When TS2 for Sn–O cleavage in Sn(OH)₃-OSn(OH)₃ (SnO₂ cluster model) by F⁻ in water (4 further explicit waters, etchant at 1 mol/L, a path on which the metal first binds the new group; at this point: 2 H transfers) is calculated with ωB97M-V/SMD//B3LYP-D4, the Wiberg bond order between the central Sn and the leaving O is 0.24, the IAO charge on the central Sn atom is 1.97 e and the IAO atomic charge on the departing O atom is -0.74 e.

When the third intermediate in the aqueous cleavage of the Sn-O bond of Sn(OH)3-OSn(OH)3 (a cluster model of SnO2) by HF2⁻ (1 further explicit water, etchant at 1 mol/L, a path on which the metal first binds the new group; at this point: with the bond whole and a new group other than water on the metal) is calculated with ωB97M-V/SMD//B3LYP-D4, the Wiberg bond order between the central Sn and the leaving O is 0.42, the IAO charge on the central Sn atom is 2.03 e and the IAO atomic charge on the departing O atom is -0.87 e.

When TS2 (Sn(OH)₃-OSn(OH)₃ + HF, Sn–O cleavage, SnO₂ cluster model, aq.) (1 further explicit water, etchant at 1 mol/L, a path on which the metal first binds the new group; at this point: Sn-O breaks) is calculated with ωB97M-V/SMD//B3LYP-D4, the Wiberg bond order between the central Sn and the leaving O is 0.03, the IAO charge on the central Sn atom is 2.08 e and the IAO atomic charge on the departing O atom is -0.90 e.

When the SnO₂ cluster model Sn(OH)₂F-OSn(OH)₃ in the intermediate state of its Sn–O bond-breaking reaction with F⁻ in water (3 further explicit waters, etchant at 1 mol/L, a path on which the metal first binds the new group; at this point: with the bond whole and a new group other than water on the metal) is calculated with ωB97M-V/SMD//B3LYP-D4, the Wiberg bond order between the central Sn and the leaving O is 0.36, the IAO charge on the central Sn atom is 2.02 e and the IAO atomic charge on the departing O atom is -0.86 e.

When the second transition state in the aqueous cleavage of the Sn-O bond of Sn(OH)3-OGa(OH)2(H2O) (a cluster model of an oxide of In, Ga, Zn or Sn, such as IGZO or ITO) by HF with H3O⁺ (3 further explicit waters, etchant at 1 mol/L, its parts already together, a path on which the metal first binds the new group; at this point: 2 H transfers) is calculated with ωB97M-V/SMD//B3LYP-D4, the Wiberg bond order between the central Sn and the leaving O is 0.22, the IAO charge on the central Sn atom is 2.01 e and the IAO atomic charge on the departing O atom is -0.74 e.

We ran ωB97M-V/SMD//B3LYP-D4 on the second transition state in the aqueous cleavage of the Sn-O bond of Sn(OH)3-OSn(OH)3 (a cluster model of SnO2) by H2SO4 (3 further explicit waters, etchant at 1 mol/L, its parts already together, a path on which the metal first binds the new group; at this point: H transfer) and found that its Wiberg bond order between the central Sn and the leaving O is 0.21, its IAO charge on the central Sn atom is 1.96 e and its IAO atomic charge on the departing O atom is -0.74 e.

When the SnO₂ cluster model Sn(OH)₃-OSn(OH)₃ in the intermediate state of its Sn–O bond-breaking reaction with F⁻ in water (no further explicit waters, etchant at 1 mol/L, a path on which the metal first binds the new group; at this point: with the bond whole and a new group other than water on the metal) is calculated with ωB97M-V/SMD//B3LYP-D4, the Wiberg bond order between the central Sn and the leaving O is 0.54, the IAO charge on the central Sn atom is 2.00 e, the IAO atomic charge on the departing O atom is -1.06 e and the Wiberg bond order (WBO) of the new tin–fluorine bond is 0.44.

We ran ωB97M-V/SMD//B3LYP-D4 on TS3 (Sn(OH)₃-OSn(OH)₃ + H₃PO₄, Sn–O cleavage path, SnO₂ cluster model, aq.) (3 further explicit waters, etchant at 1 mol/L, a path on which the metal first binds the new group; at this point: Sn-O breaks) and found that its Wiberg bond order between the central Sn and the leaving O is 0.03, its IAO charge on the central Sn atom is 1.99 e and its IAO atomic charge on the departing O atom is -0.85 e.

We ran ωB97M-V/SMD//B3LYP-D4 on the transition state in the aqueous cleavage of the Sn-O bond of Sn(OH)3-OSn(OH)3 (a cluster model of SnO2) by OH⁻ (2 further explicit waters, etchant at 1 mol/L, hydrolysis; at this point: Sn-O breaks) and found that its Wiberg bond order between the central Sn and the leaving O is 0.06, its IAO charge on the central Sn atom is 1.95 e and its IAO atomic charge on the departing O atom is -0.90 e.

When the intermediate in the aqueous cleavage of the Sn-O bond of Sn(OH)3-OZn(OH)(H2O)2 (a cluster model of an oxide of In, Ga, Zn or Sn, such as IGZO or ITO) by F⁻ (3 further explicit waters, etchant at 1 mol/L, a path on which the metal first binds the new group; at this point: with the bond whole and a new group other than water on the metal) is calculated with ωB97M-V/SMD//B3LYP-D4, the Wiberg bond order between the central Sn and the leaving O is 0.43, the IAO charge on the central Sn atom is 1.95 e, the IAO atomic charge on the departing O atom is -1.00 e and the Wiberg bond order (WBO) of the new tin–fluorine bond is 0.43.

We ran ωB97M-V/SMD//B3LYP-D4 on the first transition state in the aqueous cleavage of the Sn-O bond of Sn(OH)3-OIn(OH)2(H2O) (a cluster model of an oxide of In, Ga, Zn or Sn, such as IGZO or ITO) by HF2⁻ (3 further explicit waters, etchant at 1 mol/L, a path on which the metal first binds the new group; at this point: Sn-F forms and H transfer) and found that its Wiberg bond order between the central Sn and the leaving O is 0.42, its IAO charge on the central Sn atom is 1.95 e, its IAO atomic charge on the departing O atom is -0.89 e and its Wiberg bond order (WBO) of the forming tin–fluorine bond is 0.04.

We ran ωB97M-V/SMD//B3LYP-D4 on the first transition state (TS1) along the pathway by which HF breaks the Sn–O bond of Sn(OH)₃-OSn(OH)₃ (a cluster representing SnO₂) in water (2 further explicit waters, etchant at 1 mol/L, a path on which the metal first binds the new group; at this point: Sn-F forms and H transfer) and found that its Wiberg bond order between the central Sn and the leaving O is 0.47, its IAO charge on the central Sn atom is 1.99 e, its IAO atomic charge on the departing O atom is -0.84 e and its Wiberg bond order (WBO) of the forming tin–fluorine bond is 0.07.

When the first transition state in the aqueous cleavage of the Sn-O bond of Sn(OH)3-OGa(OH)2(H2O) (a cluster model of an oxide of In, Ga, Zn or Sn, such as IGZO or ITO) by HF2⁻ (3 further explicit waters, etchant at 1 mol/L, a path on which the metal first binds the new group; at this point: Sn-F forms) is calculated with ωB97M-V/SMD//B3LYP-D4, the Wiberg bond order between the central Sn and the leaving O is 0.42, the IAO charge on the central Sn atom is 1.98 e, the IAO atomic charge on the departing O atom is -0.85 e and the Wiberg bond order (WBO) of the forming tin–fluorine bond is 0.07.

When the first intermediate in the aqueous cleavage of the Sn-O bond of Sn(OH)3-OZn(OH)(H2O)2 (a cluster model of an oxide of In, Ga, Zn or Sn, such as IGZO or ITO) by H3PO4 (3 further explicit waters, etchant at 1 mol/L, a path on which the metal first binds the new group; at this point: with the bond whole and a new group other than water on the metal) is calculated with ωB97M-V/SMD//B3LYP-D4, the Wiberg bond order between the central Sn and the leaving O is 0.45, the IAO charge on the central Sn atom is 1.94 e and the IAO atomic charge on the departing O atom is -0.99 e.

We ran ωB97M-V/SMD//B3LYP-D4 on the transition state in the aqueous cleavage of the Sn-O bond of Sn(OH)2F-OSn(OH)3 (a cluster model of SnO2) by acid hydrolysis with H3O⁺ (3 further explicit waters, etchant at 1 mol/L, hydrolysis; at this point: Sn-O breaks) and found that its Wiberg bond order between the central Sn and the leaving O is 0.04, its IAO charge on the central Sn atom is 2.04 e and its IAO atomic charge on the departing O atom is -0.89 e.

When the third transition state in the aqueous cleavage of the Sn-O bond of Sn(OH)3-OSn(OH)3 (a cluster model of SnO2) by NH2OH (by its O) (3 further explicit waters, etchant at 1 mol/L, a path on which the metal first binds the new group; at this point: 2 H transfers) is calculated with ωB97M-V/SMD//B3LYP-D4, the Wiberg bond order between the central Sn and the leaving O is 0.22, the IAO charge on the central Sn atom is 1.93 e and the IAO atomic charge on the departing O atom is -0.75 e.

When TS3 (Sn(OH)₃-OSn(OH)₃ + H₂SO₄, Sn–O cleavage path, SnO₂ cluster model, aq.) (3 further explicit waters, etchant at 1 mol/L, its parts already together, a path on which the metal first binds the new group; at this point: Sn-O breaks) is calculated with ωB97M-V/SMD//B3LYP-D4, the Wiberg bond order between the central Sn and the leaving O is 0.06, the IAO charge on the central Sn atom is 1.98 e and the IAO atomic charge on the departing O atom is -0.71 e.

When the second transition state in the aqueous cleavage of the Sn-O bond of Sn(OH)3-OSn(OH)3 (a cluster model of SnO2) by HF2⁻ (3 further explicit waters, etchant at 1 mol/L, a path on which the metal first binds the new group; at this point: Sn-F forms and H transfer) is calculated with ωB97M-V/SMD//B3LYP-D4, the Wiberg bond order between the central Sn and the leaving O is 0.40, the IAO charge on the central Sn atom is 2.00 e, the IAO atomic charge on the departing O atom is -0.84 e and the Wiberg bond order (WBO) of the forming tin–fluorine bond is 0.08.

When the second transition state in the aqueous cleavage of the Sn-O bond of Sn(CH3)(OH)2-OSn(OH)2CH3 (a cluster model of a tin-oxo resist) by HCl (3 further explicit waters, etchant at 1 mol/L, its parts already together, a path on which the metal first binds the new group; at this point: Sn-O breaks) is calculated with ωB97M-V/SMD//B3LYP-D4 (remark: the vibrations don't confirm a saddle), the Wiberg bond order between the central Sn and the leaving O is 0.04, the IAO charge on the central Sn atom is 1.72 e and the IAO atomic charge on the departing O atom is -0.87 e.

We ran ωB97M-V/SMD//B3LYP-D4 on the second intermediate in the aqueous cleavage of the Sn-O bond of Sn(CH3)(OH)2-OSn(OH)2CH3 (a cluster model of a tin-oxo resist) by H3PO4 (3 further explicit waters, etchant at 1 mol/L, a path on which the metal first binds the new group; at this point: with the bond whole and a new group other than water on the metal) and found that its Wiberg bond order between the central Sn and the leaving O is 0.48, its IAO charge on the central Sn atom is 1.85 e and its IAO atomic charge on the departing O atom is -0.85 e.

We ran ωB97M-V/SMD//B3LYP-D4 on the second transition state in the aqueous cleavage of the Sn-O bond of Sn(OH)3-OSn(OH)3 (a cluster model of SnO2) by oxalic acid (3 further explicit waters, etchant at 1 mol/L, a path on which the metal first binds the new group; at this point: H transfer) and found that its Wiberg bond order between the central Sn and the leaving O is 0.53, its IAO charge on the central Sn atom is 1.98 e and its IAO atomic charge on the departing O atom is -0.94 e.

We ran ωB97M-V/SMD//B3LYP-D4 on the first transition state in the aqueous cleavage of the Sn-O bond of Sn(OH)3-OGa(OH)2(H2O) (a cluster model of an oxide of In, Ga, Zn or Sn, such as IGZO or ITO) by HCl (3 further explicit waters, etchant at 1 mol/L, its parts already together, a path on which the metal first binds the new group; at this point: Sn-Cl forms) and found that its Wiberg bond order between the central Sn and the leaving O is 0.71, its IAO charge on the central Sn atom is 1.92 e, its IAO atomic charge on the departing O atom is -1.01 e and its Wiberg bond order (WBO) of the forming tin–chlorine bond is 0.17.